Simulation summary

ferroelectric orthorhombic hafnium(IV) oxide, tantalum-for-hafnium substitution (TaHf), overall spin moment 0 μB when the defect charge is -3, 1 μB when it is -4 by HISS → configuration coordinate displacement ΔQ for the -3/-4 transition 7.87 amu^½ Å, largest single-atom relaxation between charge states -3 and -4 0.43 angstrom
beta-Si3N4 (space group P63/m), interstitial Au, net spin 1 μB at charge -2 and 0 μB at charge -3 by DFT-HSE06 (remark: one charge is never the lowest (negative U)) → configuration coordinate displacement ΔQ for the -2/-3 transition 1.41 amu^½ Å, largest single-atom relaxation between charge states -2 and -3 0.12 angstrom